Relaxed structures from a DFT study of interstitial O near the interface of SiO2 on the polar faces of 4H-SiC

They can include metastable forms and reference structures, such as a clean host or a free molecule. Learned potentials proposed many of the starting structures, and made any amorphous part.

A periodic cell (C91H8O64Si120, charge -2), relaxed in r2SCAN:
283
Lattice="11.0972 0 0 -0.4268 11.089 0 -0.8096 0.6209 25.9901" pbc="T T T"
C 3.152 7.601 0.648
C 4.909 1.634 0.678
C 6.139 6.814 0.658
C 8.258 9.015 0.709
C 10.84 0.098 0.779
C 7.945 1.03 0.75
C 1.876 2.373 0.796
C 10.001 3.038 0.803
C 7.008 3.884 0.783
C 4.019 4.613 0.77
C 0.959 5.291 0.764
C 9.178 6.058 0.795
C 0.171 8.278 0.817
C 5.288 9.798 0.796
C 2.306 10.551 0.776
Si 2.765 5.802 1.208
Si 6.571 2.174 1.347
Si 3.614 2.939 1.283
Si 5.659 5.09 1.293
Si 7.825 7.291 1.323
Si 4.864 8.048 1.31
Si 1.89 8.799 1.347
Si 7.015 10.309 1.272
Si 1.454 0.657 1.39
Si 0.598 3.57 1.397
Si 8.713 4.31 1.376
Si -0.235 6.57 1.44
Si 9.967 9.484 1.38
Si 4.022 11.04 1.368
Si 9.62 1.353 1.501
C 6.58 2.141 3.247
C 3.597 2.86 3.232
C 5.734 5.104 3.236
C 2.711 5.849 3.194
C 7.858 7.303 3.226
C 4.867 8.049 3.214
C 1.887 8.794 3.247
C 7.018 10.299 3.201
C 1.453 0.653 3.279
C 9.588 1.376 3.342
C 0.605 3.596 3.285
C 8.722 4.348 3.264
C -0.243 6.564 3.302
C 9.983 9.509 3.268
C 4.02 11.02 3.257
Si 2.33 4.116 3.841
Si 4.431 6.318 3.828
Si 6.574 8.552 3.827
Si 6.155 0.419 3.861
Si 3.171 1.162 3.881
Si 0.198 1.884 3.926
Si 8.282 2.625 3.887
Si 5.291 3.381 3.853
Si 10.43 4.833 3.892
Si 7.421 5.582 3.861
Si 1.476 7.063 3.874
Si 9.559 7.79 3.883
Si 3.596 9.287 3.86
Si 0.604 10.014 3.882
Si 8.71 10.739 3.898
C 4.441 6.333 5.747
C 6.576 8.553 5.74
C 6.156 0.406 5.764
C 3.168 1.15 5.788
C 0.187 1.885 5.808
C 8.284 2.623 5.778
C 5.302 3.368 5.765
C 2.327 4.113 5.762
C 10.429 4.84 5.781
C 7.437 5.588 5.764
C 1.469 7.07 5.775
C 9.566 7.798 5.777
C 3.594 9.288 5.768
C 0.604 10.018 5.786
C 8.708 10.744 5.787
Si 1.466 0.654 6.412
Si 9.564 1.385 6.388
Si 6.573 2.128 6.382
Si 3.6 2.878 6.392
Si 0.625 3.618 6.387
Si 8.715 4.353 6.378
Si 5.719 5.101 6.364
Si 2.747 5.836 6.387
Si -0.236 6.571 6.377
Si 7.85 7.317 6.368
Si 4.872 8.053 6.373
Si 1.891 8.789 6.395
Si 9.994 9.521 6.401
Si 7 10.265 6.396
Si 4.023 11.009 6.396
C 1.464 0.66 8.306
C 9.562 1.382 8.267
C 6.571 2.117 8.272
C 3.602 2.874 8.298
C 0.628 3.619 8.27
C 8.717 4.348 8.262
C 5.716 5.104 8.256
C 2.746 5.836 8.291
C -0.231 6.575 8.259
C 7.848 7.326 8.251
C 4.876 8.057 8.276
C 1.893 8.793 8.291
C 9.996 9.527 8.293
C 7.001 10.271 8.297
C 4.024 11.009 8.299
Si 6.979 3.849 8.847
Si 9.146 6.106 8.837
Si 7.861 0.909 8.924
Si 4.872 1.64 8.945
Si 1.897 2.392 8.928
Si 10.023 3.097 8.857
Si 4.023 4.6 8.919
Si 1.037 5.34 8.911
Si 6.15 6.823 8.897
Si 3.176 7.563 8.918
Si 0.184 8.294 8.909
Si 8.283 9.038 8.913
Si 5.297 9.775 8.931
Si 2.32 10.516 8.925
Si -0.679 11.258 8.917
C 10.033 3.086 10.718
C 6.971 3.84 10.701
C 9.146 6.112 10.688
C 7.865 0.915 10.84
C 1.896 2.401 10.833
C 4.028 4.601 10.827
C 1.037 5.338 10.819
C 6.152 6.824 10.799
C 3.181 7.57 10.822
C 0.18 8.29 10.803
C 8.282 9.039 10.813
C 5.299 9.777 10.841
C 2.317 10.519 10.815
C -0.681 11.267 10.812
C 4.872 1.638 10.876
Si 8.718 4.346 11.115
Si 1.461 0.668 11.418
Si 0.587 3.614 11.448
Si 5.758 5.085 11.402
Si 2.755 5.845 11.436
Si -0.271 6.554 11.405
Si 7.868 7.292 11.403
Si 1.884 8.796 11.431
Si 10 9.537 11.412
Si 9.574 1.418 11.467
Si 6.594 2.157 11.466
Si 3.593 2.888 11.496
Si 4.887 8.055 11.475
Si 7.008 10.273 11.457
Si 4.01 10.99 11.497
C 8.724 4.331 12.84
C 1.466 0.669 13.271
C 5.803 5.074 13.285
C 2.779 5.862 13.322
C -0.299 6.527 13.308
C 7.888 7.264 13.301
C 1.863 8.792 13.308
C 10.003 9.552 13.283
C 7.008 10.274 13.348
C 9.574 1.446 13.444
C 6.607 2.172 13.403
C 3.577 2.904 13.449
C 0.552 3.618 13.383
C 4.904 8.05 13.42
C 4.007 10.972 13.426
Si 7.626 5.429 13.819
Si 8.349 2.871 13.903
Si 10.188 4.782 13.858
Si 4.537 6.292 13.929
Si 1.413 7.06 13.891
Si 9.584 7.808 13.866
Si 0.602 10.045 13.906
Si 6.158 0.424 13.989
Si 3.145 1.137 13.984
Si 0.22 1.875 14.001
Si 5.332 3.408 13.981
Si 2.249 4.187 13.963
Si 6.646 8.519 13.979
Si 8.717 10.772 13.954
Si 3.538 9.205 14.059
C 8.715 4.398 15.165
H 1.264 7.122 15.337
O 2.041 4.509 15.541
O 9.521 7.935 15.498
O 6.061 0.446 15.605
O 2.937 1.009 15.616
O 0.441 1.693 15.637
O 5.471 3.629 15.615
O 4.751 6.163 15.562
O 6.967 8.549 15.613
O 0.639 10.225 15.551
O 8.713 10.502 15.583
O 3.298 8.912 15.675
Si 1.483 0.571 16.241
Si 8.464 8.994 16.153
H 8.706 4.431 16.252
Si 5.136 4.919 16.548
Si 2.33 5.106 17.009
O 2.36 6.728 17.112
Si 3.019 8.219 17.139
Si 6.209 0.738 17.176
O 7.486 1.709 17.367
O 3.81 4.589 17.411
O 4.88 1.476 17.747
O 6.231 5.286 17.668
O 8.718 8.937 17.719
O 4.473 8.156 17.832
O 1.174 11.509 17.849
O 1.288 4.333 17.949
O 6.022 10.375 17.868
O 9.988 1.472 18.033
O 2.03 9.104 18.068
Si 8.589 2.141 18.465
O 8.719 3.766 18.526
H -0.355 1.767 18.56
O 8.919 6.473 18.734
Si 5.524 9.049 18.665
Si 8.349 7.976 18.965
Si 1.436 10.32 18.965
Si 4.484 2.249 19.133
O 6.733 8.05 19.053
O 2.921 2.629 19.207
Si 5.852 5.053 19.283
O 5.436 3.502 19.394
Si 1.712 3.703 19.398
Si 8.701 5.056 19.52
H 4.828 5.98 19.733
O 0.017 10.031 19.669
O 8.082 1.533 19.882
O 0.42 2.888 19.993
O 4.823 9.574 20.006
O 7.215 5.199 20.152
O 2.474 10.656 20.183
O 4.886 1.196 20.282
O 1.988 4.965 20.3
O 8.986 8.609 20.288
O 9.822 4.843 20.651
Si 4.029 10.793 20.695
Si 10.056 9.681 20.855
Si -0.399 3.598 21.25
O 9.22 10.991 21.328
Si 8.684 1.217 21.352
O 1.215 6.784 21.739
O 9.629 2.479 21.751
O 3.675 4.928 21.961
Si 1.964 5.292 21.98
O -0.268 8.974 22.074
O 4.536 10.729 22.231
O 7.368 1.008 22.299
O 0.689 4.162 22.299
Si 0.264 7.587 22.744
Si 5.615 11.584 23.118
O 10.04 6.703 23.165
Si 3.858 5.152 23.565
O 2.316 5.63 23.692
O 5.192 1.618 23.868
O 5.179 6.042 23.999
O 8.845 4.446 24.114
O 1.064 7.998 24.092
O 9.762 2.02 24.336
O 4.142 3.792 24.345
O 3.913 8.173 24.267
O 6.657 8.27 24.278
O 8.695 10.378 24.347
O 6.145 10.682 24.334
O 2.615 1.602 24.388
O 2.407 10.11 24.38
O 0.004 11.231 24.351
Si 9.62 5.864 24.472
Si 4.044 2.284 24.786
Si 5.298 7.466 24.759
Si 2.42 8.527 24.787
Si 7.294 9.677 24.846
Si 1.512 11.32 24.92
Si 9.635 11.616 24.905
Si 8.798 3.115 25.064
O 7.445 2.129 25.341
O -0.107 5.645 25.331
O 8.563 6.77 25.332
H 1.018 3.032 25.69
H 6.183 4.502 25.676
H -0.65 8.846 25.712
H 4.441 10.441 25.694

A periodic cell (C91H8O64Si120, charge -1, net moment 1 μB), relaxed in r2SCAN:
283
Lattice="11.0972 0 0 -0.4268 11.089 0 -0.8096 0.6209 25.9901" pbc="T T T"
C 6.14 6.805 0.639
C 3.15 7.592 0.633
C 7.946 1.024 0.744
C 4.912 1.608 0.691
C 0.943 5.282 0.748
C 8.252 9.015 0.694
C 10.838 0.091 0.77
C 1.872 2.357 0.787
C 10.003 3.03 0.797
C 7.017 3.867 0.775
C 9.171 6.051 0.782
C 0.164 8.271 0.805
C 5.287 9.784 0.789
C 2.305 10.541 0.767
C 4.013 4.594 0.905
Si 2.706 5.845 1.222
Si 3.601 2.843 1.318
Si 5.735 5.1 1.313
Si 7.83 7.293 1.313
Si 4.864 8.04 1.306
Si 1.881 8.796 1.339
Si 7.013 10.302 1.272
Si 1.445 0.637 1.387
Si 6.578 2.157 1.356
Si 0.593 3.558 1.395
Si 8.724 4.301 1.374
Si -0.249 6.568 1.433
Si 9.962 9.479 1.371
Si 4.02 11.012 1.373
Si 9.62 1.345 1.498
C 6.581 2.132 3.246
C 3.597 2.852 3.233
C 5.728 5.093 3.227
C 2.717 5.832 3.179
C 7.856 7.296 3.214
C 4.867 8.039 3.205
C 1.887 8.784 3.236
C 7.017 10.292 3.195
C 1.452 0.644 3.272
C 9.587 1.367 3.336
C 0.604 3.587 3.277
C 8.722 4.34 3.257
C -0.245 6.554 3.292
C 9.98 9.501 3.258
C 4.019 11.007 3.256
Si 2.321 4.102 3.847
Si 4.434 6.318 3.833
Si 6.575 8.546 3.827
Si 6.155 0.408 3.866
Si 3.166 1.14 3.887
Si 0.195 1.873 3.927
Si 8.285 2.616 3.89
Si 5.297 3.365 3.861
Si 10.429 4.825 3.892
Si 7.43 5.577 3.861
Si 1.469 7.059 3.87
Si 9.558 7.785 3.881
Si 3.594 9.276 3.862
Si 0.6 10.004 3.881
Si 8.709 10.731 3.898
C 4.44 6.324 5.739
C 6.575 8.546 5.734
C 6.156 0.399 5.761
C 3.168 1.143 5.783
C 0.187 1.877 5.803
C 8.284 2.616 5.774
C 5.302 3.362 5.76
C 2.327 4.106 5.755
C 10.428 4.832 5.775
C 7.433 5.581 5.754
C 1.471 7.059 5.763
C 9.565 7.79 5.769
C 3.594 9.279 5.762
C 0.604 10.01 5.779
C 8.709 10.737 5.782
Si 1.464 0.646 6.414
Si 9.564 1.378 6.391
Si 6.574 2.119 6.385
Si 3.599 2.871 6.397
Si 0.623 3.61 6.389
Si 8.715 4.345 6.379
Si 5.719 5.095 6.368
Si 2.747 5.828 6.39
Si -0.237 6.563 6.377
Si 7.85 7.311 6.368
Si 4.872 8.047 6.375
Si 1.891 8.782 6.395
Si 9.994 9.513 6.402
Si 7.001 10.258 6.398
Si 4.024 11.001 6.399
C 7.848 7.32 8.246
C 1.464 0.654 8.302
C 9.563 1.376 8.264
C 6.571 2.112 8.268
C 3.602 2.869 8.293
C 0.628 3.614 8.265
C 8.717 4.344 8.256
C 5.716 5.099 8.251
C 2.746 5.83 8.286
C -0.23 6.57 8.252
C 4.876 8.051 8.271
C 1.893 8.786 8.285
C 9.997 9.521 8.288
C 7.002 10.265 8.293
C 4.024 11.003 8.295
Si 6.98 3.844 8.847
Si 9.147 6.101 8.836
Si 7.862 0.903 8.926
Si 4.873 1.635 8.947
Si 1.897 2.387 8.929
Si 10.023 3.092 8.857
Si 4.023 4.595 8.921
Si 1.037 5.335 8.912
Si 6.151 6.819 8.898
Si 3.177 7.558 8.919
Si 0.184 8.289 8.909
Si 8.283 9.033 8.914
Si 5.298 9.77 8.933
Si 2.32 10.51 8.926
Si -0.679 11.252 8.918
C 10.034 3.083 10.715
C 6.972 3.837 10.698
C 9.147 6.109 10.684
C 7.866 0.911 10.837
C 1.896 2.398 10.83
C 4.028 4.597 10.823
C 1.038 5.335 10.816
C 6.153 6.82 10.796
C 3.182 7.566 10.819
C 0.181 8.287 10.8
C 8.283 9.035 10.809
C 5.299 9.774 10.837
C 2.318 10.515 10.812
C -0.681 11.263 10.808
C 4.872 1.635 10.873
Si 8.718 4.343 11.115
Si 1.462 0.665 11.419
Si 0.588 3.611 11.449
Si 5.759 5.082 11.402
Si 2.756 5.842 11.438
Si -0.27 6.551 11.406
Si 7.869 7.289 11.404
Si 1.885 8.793 11.432
Si 10.001 9.534 11.413
Si 9.575 1.415 11.467
Si 6.594 2.154 11.467
Si 3.594 2.885 11.498
Si 4.888 8.053 11.476
Si 7.008 10.27 11.458
Si 4.011 10.987 11.498
C 8.725 4.329 12.839
C 1.467 0.668 13.269
C 5.804 5.073 13.283
C 2.779 5.861 13.321
C -0.298 6.525 13.307
C 7.888 7.262 13.299
C 1.864 8.791 13.309
C 10.004 9.55 13.281
C 7.008 10.273 13.345
C 9.575 1.444 13.44
C 6.608 2.171 13.402
C 3.579 2.904 13.448
C 0.553 3.618 13.381
C 4.904 8.049 13.418
C 4.009 10.971 13.425
Si 7.627 5.428 13.818
Si 8.35 2.87 13.902
Si 10.189 4.781 13.858
Si 4.538 6.292 13.928
Si 1.414 7.059 13.892
Si 9.584 7.807 13.867
Si 0.603 10.044 13.907
Si 6.16 0.423 13.99
Si 3.146 1.136 13.983
Si 0.221 1.874 13.999
Si 5.333 3.408 13.981
Si 2.25 4.186 13.966
Si 6.647 8.518 13.979
Si 8.719 10.771 13.952
Si 3.54 9.205 14.061
C 8.716 4.397 15.164
H 1.265 7.121 15.338
O 2.042 4.51 15.546
O 9.52 7.936 15.498
O 6.067 0.447 15.606
O 2.939 1.01 15.614
O 0.442 1.696 15.634
O 5.474 3.633 15.614
O 4.755 6.167 15.56
O 6.966 8.551 15.612
O 0.64 10.228 15.551
O 8.715 10.505 15.579
O 3.304 8.916 15.677
Si 1.485 0.575 16.239
Si 8.464 8.997 16.151
H 8.707 4.43 16.25
Si 5.141 4.924 16.547
Si 2.337 5.115 17.01
O 2.367 6.736 17.112
Si 3.019 8.23 17.144
Si 6.21 0.75 17.177
O 7.486 1.723 17.37
O 3.816 4.596 17.412
O 4.88 1.493 17.739
O 6.238 5.297 17.666
O 8.716 8.946 17.718
O 1.603 0.434 17.848
O 4.466 8.177 17.853
O 6.016 10.392 17.884
O 9.988 1.477 18.029
O 1.297 4.354 17.965
O 2.022 9.112 18.068
H -0.345 1.766 18.544
Si 8.595 2.154 18.462
O 8.735 3.779 18.53
O 8.927 6.488 18.741
Si 5.524 9.065 18.682
Si 8.348 7.988 18.965
Si 1.438 10.334 18.962
Si 4.492 2.264 19.126
O 6.732 8.06 19.059
O 2.93 2.647 19.219
Si 5.865 5.062 19.278
O 5.448 3.513 19.393
Si 1.723 3.72 19.408
Si 8.712 5.069 19.521
H 4.839 5.984 19.741
O 0.02 10.055 19.675
O 8.089 1.552 19.884
O 0.435 2.907 20.014
O 4.842 9.587 20.039
O 7.225 5.209 20.153
O 2.482 10.669 20.179
O 4.9 1.209 20.274
O 1.996 4.98 20.321
O 8.984 8.629 20.287
O 9.83 4.86 20.66
Si 4.032 10.814 20.695
Si 10.053 9.701 20.849
Si -0.396 3.613 21.258
O 9.219 11.007 21.34
Si 8.688 1.237 21.35
O 9.632 2.496 21.763
O 1.221 6.785 21.761
O 3.646 4.807 22.009
Si 1.952 5.286 21.994
O -0.272 8.985 22.07
O 4.515 10.785 22.248
O 7.371 1.041 22.306
O 0.682 4.177 22.33
Si 0.25 7.6 22.736
Si 6.034 0.552 23.112
O 10.028 6.712 23.158
Si 3.859 5.142 23.575
O 2.351 5.695 23.721
O 5.203 1.725 23.84
O 5.186 6.03 23.998
O 8.834 4.446 24.112
O 1.039 8.013 24.096
O 9.775 2.028 24.337
O 3.908 8.162 24.259
O 6.641 8.301 24.256
O 8.679 10.397 24.333
O 6.119 10.729 24.339
O 0.006 11.227 24.346
O 2.625 1.598 24.388
O 2.416 10.108 24.375
O 4.044 3.86 24.527
Si 9.607 5.867 24.456
Si 5.304 7.473 24.732
Si 4.039 2.296 24.798
Si 2.411 8.523 24.764
Si 7.271 9.711 24.828
Si 1.513 11.315 24.909
Si 9.635 11.617 24.892
Si 8.8 3.112 25.056
O 7.448 2.127 25.339
O -0.117 5.646 25.319
O 8.548 6.767 25.321
H 1.021 3.012 25.681
H 6.199 4.489 25.669
H -0.657 8.84 25.7
H 4.437 10.429 25.688

A periodic cell (C91H8O64Si120, charge -2), relaxed in r2SCAN:
283
Lattice="11.0972 0 0 -0.4268 11.089 0 -0.8096 0.6209 25.9901" pbc="T T T"
C 4.039 4.633 0.49
C 4.913 1.634 0.633
C 3.136 7.615 0.587
C 10.834 0.104 0.742
C 7.944 1.036 0.722
C 1.869 2.377 0.745
C 0.95 5.294 0.715
C 6.133 6.86 0.679
C 8.256 9.021 0.685
C 2.301 10.554 0.744
C 9.999 3.039 0.775
C 7.015 3.884 0.761
C 9.166 6.063 0.793
C 0.162 8.283 0.787
C 5.283 9.812 0.763
Si 2.732 5.849 1.15
Si 3.609 2.897 1.215
Si 7.015 10.314 1.248
Si 6.578 2.17 1.33
Si 5.717 5.126 1.27
Si 7.832 7.316 1.327
Si 4.847 8.078 1.298
Si 1.876 8.81 1.318
Si 4.016 11.04 1.341
Si 1.441 0.653 1.358
Si 0.587 3.572 1.367
Si 8.723 4.311 1.366
Si -0.245 6.579 1.418
Si 9.963 9.494 1.354
Si 9.619 1.355 1.477
C 3.605 2.894 3.149
C 2.735 5.839 3.112
C 1.454 0.663 3.243
C 6.58 2.146 3.22
C 0.605 3.603 3.249
C 8.722 4.351 3.244
C 5.713 5.106 3.177
C 7.859 7.313 3.215
C 4.858 8.066 3.192
C 1.89 8.799 3.213
C 9.984 9.515 3.241
C 7.018 10.306 3.175
C 4.02 11.032 3.225
C 9.588 1.38 3.315
C -0.236 6.567 3.274
Si 6.157 0.424 3.846
Si 3.171 1.174 3.841
Si 5.296 3.382 3.828
Si 2.327 4.121 3.808
Si 7.424 5.589 3.837
Si 4.434 6.337 3.806
Si 1.483 7.067 3.837
Si 6.574 8.565 3.817
Si 3.591 9.301 3.847
Si 0.196 1.889 3.906
Si 8.285 2.627 3.874
Si 10.431 4.838 3.876
Si 9.566 7.799 3.872
Si 0.604 10.02 3.863
Si 8.711 10.744 3.883
C 6.159 0.412 5.74
C 3.174 1.168 5.746
C 5.303 3.376 5.731
C 2.333 4.121 5.722
C 7.431 5.59 5.731
C 4.444 6.339 5.714
C 1.483 7.069 5.734
C 6.578 8.56 5.72
C 3.597 9.299 5.745
C 0.19 1.891 5.782
C 8.287 2.627 5.756
C 10.432 4.844 5.756
C 9.573 7.802 5.755
C 0.611 10.024 5.76
C 8.713 10.749 5.765
Si 1.472 0.663 6.396
Si 9.568 1.39 6.379
Si 6.576 2.133 6.371
Si 3.603 2.888 6.379
Si 0.629 3.624 6.373
Si 8.718 4.356 6.364
Si 5.72 5.107 6.353
Si 2.753 5.84 6.374
Si -0.227 6.574 6.363
Si 7.854 7.323 6.354
Si 4.874 8.063 6.363
Si 1.898 8.794 6.381
Si 10 9.527 6.39
Si 7.004 10.272 6.388
Si 4.027 11.021 6.383
C 9.57 1.388 8.248
C 0.637 3.625 8.249
C 8.724 4.354 8.238
C 5.72 5.109 8.235
C -0.219 6.579 8.236
C 7.855 7.33 8.228
C 1.474 0.667 8.283
C 6.575 2.124 8.252
C 3.607 2.883 8.276
C 2.754 5.84 8.27
C 4.88 8.062 8.257
C 1.902 8.795 8.27
C 10.005 9.533 8.272
C 7.007 10.277 8.277
C 4.029 11.018 8.278
Si 6.987 3.856 8.838
Si 9.156 6.111 8.826
Si 7.869 0.914 8.918
Si 4.877 1.649 8.943
Si 1.904 2.399 8.924
Si 10.032 3.103 8.852
Si 4.028 4.606 8.919
Si 1.047 5.344 8.909
Si 6.158 6.829 8.89
Si 3.183 7.564 8.919
Si 0.193 8.299 8.901
Si 8.291 9.043 8.904
Si 5.303 9.781 8.925
Si 2.328 10.52 8.918
Si -0.67 11.264 8.908
C 10.047 3.091 10.709
C 6.982 3.847 10.684
C 9.159 6.116 10.67
C 7.875 0.919 10.823
C 1.904 2.409 10.824
C 4.035 4.607 10.82
C 1.05 5.341 10.811
C 6.162 6.829 10.781
C 3.191 7.567 10.821
C 0.192 8.294 10.785
C 8.293 9.043 10.792
C 5.307 9.781 10.826
C 2.328 10.522 10.802
C -0.67 11.274 10.793
C 4.877 1.648 10.867
Si 8.729 4.352 11.114
Si 1.471 0.673 11.416
Si 5.77 5.092 11.4
Si -0.259 6.558 11.404
Si 7.88 7.296 11.398
Si 1.894 8.799 11.433
Si 10.013 9.543 11.404
Si 9.583 1.422 11.471
Si 6.605 2.162 11.463
Si 3.596 2.899 11.511
Si 0.6 3.622 11.464
Si 2.761 5.842 11.464
Si 4.9 8.058 11.482
Si 7.02 10.276 11.456
Si 4.023 10.995 11.5
C 8.737 4.335 12.834
C 1.48 0.676 13.259
C 5.815 5.079 13.27
C -0.283 6.531 13.294
C 7.903 7.267 13.279
C 1.877 8.798 13.303
C 10.021 9.558 13.259
C 7.023 10.275 13.334
C 9.584 1.445 13.437
C 6.621 2.176 13.38
C 0.562 3.629 13.402
C 2.781 5.858 13.36
C 4.922 8.051 13.417
C 4.027 10.978 13.421
C 3.578 2.919 13.464
Si 7.641 5.437 13.82
Si 8.36 2.88 13.909
Si 10.19 4.793 13.869
Si 4.555 6.293 13.942
Si 1.419 7.071 13.91
Si 9.599 7.815 13.854
Si 0.614 10.052 13.903
Si 6.185 0.43 13.994
Si 3.161 1.143 13.982
Si 0.229 1.877 14.003
Si 5.348 3.41 13.97
Si 6.676 8.521 13.994
Si 8.732 10.761 13.964
Si 2.238 4.198 14.061
Si 3.556 9.208 14.063
C 8.719 4.414 15.169
H 1.264 7.137 15.357
O 9.568 7.933 15.464
O 0.661 10.239 15.54
O 6.129 0.472 15.601
O 2.958 1.02 15.605
O 0.463 1.7 15.629
O 5.508 3.615 15.587
O 4.783 6.143 15.559
O 7.013 8.535 15.604
O 8.741 10.472 15.568
O 1.971 4.502 15.664
O 3.308 8.917 15.665
Si 1.506 0.58 16.243
Si 8.52 8.956 16.207
H 8.707 4.475 16.258
Si 5.192 4.896 16.544
Si 2.395 5.12 17.126
O 2.444 6.741 17.131
Si 6.349 0.756 17.183
Si 3.075 8.25 17.16
O 7.602 1.755 17.334
O 3.87 4.534 17.39
O 6.298 5.244 17.625
O 8.822 8.948 17.731
O 1.666 0.456 17.839
O 5.003 1.485 17.755
O 4.531 8.221 17.814
O 6.122 10.389 17.854
O 10.074 1.59 18.074
O 8.786 6.461 18.125
O 2.052 9.122 18.067
O 1.524 4.516 18.348
Si 8.665 2.313 18.459
O 8.784 3.892 18.533
H -0.258 1.922 18.553
Si 5.669 9.034 18.647
O 6.808 7.998 18.995
Si 1.493 10.36 18.964
Si 8.491 7.931 19.07
Si 4.669 2.238 19.156
O 3.098 2.608 19.304
Si 6.064 5.046 19.26
O 5.573 3.505 19.429
Si 8.887 5.487 19.468
Si 1.958 3.672 19.684
H 4.977 5.921 19.713
O 0.109 10.142 19.727
O 8.122 1.573 19.838
O 4.938 9.555 19.995
O 7.376 5.189 20.137
O 8.699 9.345 20.066
O 2.589 10.688 20.138
O 5.059 1.173 20.302
O 0.678 2.853 20.279
O 10.165 4.859 20.344
O 9.074 7 20.314
Si 4.14 10.771 20.644
Si 9.971 9.921 20.779
O 2.457 4.695 20.875
Si -0.442 3.645 21.214
Si 8.692 1.336 21.313
O 9.435 11.307 21.478
O 9.469 2.704 21.748
O 1.054 6.77 21.715
O -0.424 9.048 21.996
Si 1.638 5.317 22.136
O 4.561 10.694 22.222
O 7.391 1.029 22.287
O 0.437 4.263 22.479
Si 0.09 7.688 22.638
Si 5.648 11.566 23.057
O 9.947 6.779 23.183
O 2.517 5.588 23.493
O 5.213 1.585 23.849
O 1.054 8.004 23.961
O 8.8 4.47 24.12
O 4.041 3.707 24.204
O 3.888 8.15 24.246
O 9.758 2.028 24.306
O 5.072 5.976 24.313
O 6.642 8.251 24.27
O 2.405 10.126 24.334
O 8.7 10.355 24.332
O 6.154 10.677 24.313
O -0.009 11.217 24.329
O 2.596 1.585 24.364
Si 9.582 5.883 24.444
Si 3.645 5.194 24.575
Si 4.049 2.212 24.732
Si 2.379 8.549 24.7
Si 5.288 7.511 24.793
Si 7.294 9.671 24.813
Si 1.49 11.312 24.886
Si 9.619 11.615 24.853
Si 8.789 3.118 25.027
O 7.436 2.137 25.32
O -0.106 5.659 25.279
O 8.552 6.785 25.341
H 0.978 3.012 25.64
H 6.236 4.492 25.656
H -0.664 8.851 25.681
H 4.442 10.449 25.66
